Pb6HfO8 (space group Fm-3m, cubic)
functional: DFT (r2SCAN)
atomic volume: 18.0 Å³ per atom

skippenite (Bi2Se2Te), Cl(Te) center, 25% Cl doping
functional: r²SCAN+D3(BJ)
length of lattice vector a: 4.246 Å
cell parameter along the c axis: 29.55 Å
average distance from the impurity site to the 6 nearest atoms: 3.217 Å
lattice volume change on a per-atom basis: -0.221 %